At the DFT (r2SCAN) level, a V$_\text{La}^{0}$ center (12-fold site) in La$_2$Zn$_2$Al$_3$ (P2$_1$/m, monoclinic) (28-atom cell) shows an average outward displacement of the defect's nearest neighbors of -0.038 Å and a maximum host-atom displacement Δr$_{max}$ of 0.169 Å.

According to hybrid DFT (HSE06), cubic rubidium nickel fluoride has a calculated widest band gap in the vicinity of the Fermi level of 6.137 eV, a calculated ε(lowest unoccupied) − ε(highest occupied) of 6.137 eV and a largest local spin magnetic moment μ$_{spin}$ of 1.794 Bohr magnetons.

According to r2SCAN+rVV10, a (100)-oriented surface of Sc$_2$Au$_2$Zn$_3$ (C2/m, monoclinic) (4.4 Å film) has an E$_{vac}$ − E$_F$ of 3.70 eV.

According to HISS+SOC, Ta$_3$MoGa$_2$C$_2$ (P3m1, trigonal) has a calculated bandgap energy of 0.00 eV.